First-principles data

Mn5Si3-type Zr5Si3 (P63/mcm), Pt substituting for Si, 1 in 12; r²SCAN+rVV10; substitution energy E_sub 0.57 eV
hexagonal Pt3In2 (P6_3/mmc, hexagonal), Ga_Pt, 1 in 24; r²SCAN; substitution energy E_sub 0.57 eV
monoclinic CoPt2Ni (Cm, monoclinic), Au_Ni (site 3 of 3), 1 in 12; GGA-PBEsol (remark: doubtful: it relaxed to a cell whose proportions differ from the given one's by over 8%); substitution energy E_sub 0.68 eV
rhombohedral Zr3O (R-3c, rhombohedral), Nb_Zr, 1 in 24; PET-OMAD-S (machine-learned potential); substitution energy E_sub 0.80 eV
tetragonal Rb2SeF4Br2 (I4/mmm, tetragonal), Ba_Rb, 1 in 8; LDA (remark: doubtful: it includes the strain energy of another functional's geometry); substitution energy E_sub -2.84 eV
AlB2-type zirconium diboride, Au_Zr, 1 in 8; HSE; substitution energy E_sub 6.83 eV
tetragonal zinc titanium nitride (I-42d, tetragonal), C_N, 1 in 16; HSE; substitution energy E_sub 4.10 eV
monoclinic ZrSn3Se8 (P2/m, monoclinic), Bi_Se (site 1 of 3), 1 in 16; HSE06+D3(BJ) (remark: doubtful: it includes the strain energy of another functional's geometry); substitution energy E_sub 1.79 eV
hexagonal Sc3Rh2In3 (P-62m, hexagonal), Al_In, 1 in 9; r²SCAN; substitution energy E_sub 0.12 eV
orthorhombic Si2CGe (Pmm2, orthorhombic), Sn_Si (site 6 of 6), 1 in 24; LDA (remark: doubtful: it includes the strain energy of another functional's geometry); substitution energy E_sub 1.24 eV
wurtzite zinc sulfide, Pt_Zn, 1 in 18; SevenNet-0 (machine-learned potential); substitution energy E_sub 1.45 eV
trigonal BaInSnH (P3m1, trigonal), Ge_In, 1 in 9; GGA-PBEsol (remark: doubtful); substitution energy E_sub 0.43 eV
alpha-CuI2O6, F_O (site 3 of 6), 1 in 24; GGA-PBEsol; substitution energy E_sub -0.90 eV
wurtz-stannite Cu2HgSiS4, Sn_Si, 1 in 4; BEEF-vdW (remark: doubtful: it includes the strain energy of another functional's geometry); substitution energy E_sub 1.02 eV
LaIr2Ga2 (I4/mmm), Sn substituting for Ga, 1 in 10; GGA-PBEsol; substitution energy E_sub 0.54 eV
monoclinic Pd2NiAg3Sn2 (Pm, monoclinic), Au_Pd (site 2 of 2), 1 in 8; vdW-DF-cx (remark: doubtful: it includes the strain energy of another functional's geometry); substitution energy E_sub 0.49 eV
monoclinic NbMo3S6Se2 (Pm, monoclinic), As_Se (next to 1 Mo and 2 Nb), 1 in 4; MACE-MPA-0 (machine-learned potential) (remark: doubtful: it includes the strain energy of another functional's geometry); substitution energy E_sub 1.35 eV
orthorhombic Ca2Pt3PdZn4 (C222, orthorhombic), Ag_Zn (site 2 of 3), 1 in 12; PET-OMAD-S (machine-learned potential); substitution energy E_sub 0.90 eV
rhombohedral Mg2IrAl3 (R-3m, rhombohedral), Mn_Ir, 1 in 8; r²SCAN; substitution energy E_sub 1.61 eV
Ge5Si (P31m), C substituting for Si, 1 in 6; r²SCAN; substitution energy E_sub 1.94 eV
hexagonal Mo2Ga2C (P6_3/mmc, hexagonal), Si_Mo, 1 in 16; GGA-PBEsol (remark: doubtful); substitution energy E_sub 2.49 eV
Nb2Al (I4/mcm), Zn substituting for Al, 1 in 16; MACE-MPA-0 (machine-learned potential); substitution energy E_sub 0.65 eV
tetragonal dizirconium silicide (I4/mcm, tetragonal), La_Zr, 1 in 16; PET-OMat-S (machine-learned potential); substitution energy E_sub 1.56 eV
orthorhombic TaW3Mo4 (Pmmm, orthorhombic), Re_W (site 2 of 2), 1 in 12; PET-OMAD-S (machine-learned potential); substitution energy E_sub 0.06 eV